Calculated properties

β2 phase of the otherwise clean GaAs(001)-(2×4) surface, reaction C2H5* → C2H5(g) (desorption of a radical) at a surface Ga atom at the trench's edge, a neighbouring As bears nothing, 2.55 nm² cell by r²SCAN+rVV10 → length of the Ga-C bond before it breaks 1.97 Å
GaSb (110) surface, otherwise clean, reaction CH3* → CH3(g) (desorption of a radical) at a surface Ga atom, a neighbouring Sb bears nothing, 1.58 nm² cell by r²SCAN+rVV10 → length of the Ga-C bond before it breaks 1.98 Å